Computed values

We ran r2SCAN on MgS₂Zn (No. 26) and found that its maximum TSM electromechanical coupling k² is 3.3 %, its maximum effective transverse piezoelectric stress constant of a clamped thin film is 0.37 C m⁻² and its (e31,f²/ε)_max is 2.0 GPa. When SrMnSbO6 (P312) is calculated with r²SCAN+U (remark: without LO-TO splitting), the highest-frequency Γ mode without LO–TO splitting is 667 cm^-1. When Cu2CoSnS4 (I-42m) is calculated with r²SCAN and PBEsol+U, the highest infrared-active longitudinal optical mode frequency is 345 cm^-1. When BaTe₃ (No. 113) is calculated with r²SCAN+rVV10 and r²SCAN, the strongest infrared line wavenumber is 84 cm^-1, the band strength A of the most intense IR absorption is 182 km/mol, the infrared intensity sum is 579 km/mol and the highest infrared-active longitudinal optical mode frequency is 167 cm^-1.